First-principles data

Formula  Symmetry  Case  Method  Remark  Mean Fermi velocity [10⁵ m/s]
TaCu2Al  P4/mmm, tetragonal  on the lattice of TaRh2Al  DFT (PBEsol)  doubtful  5.856
β-ZrSi  Cmcm  +2% biaxial strain in the (010) plane  LAK  doubtful  4.373